At the harmonic transition-state theory on RPBE//rev-vdW-DF2 level, the reaction C2H5* + O* → CH3CH* + OH* on Rh(211) shows a log10 of the site-normalized forward rate constant in s⁻¹ at unit coverages, 200 °C of -2.9, a log10 of the site-normalized forward rate constant in s⁻¹ at unit coverages, 300 °C of -0.3, a log10 of the site-normalized forward rate constant in s⁻¹ at unit coverages, 400 °C of 1.6 and a log10 kb (s⁻¹ per site, unit coverages) at 300 °C of -3.0.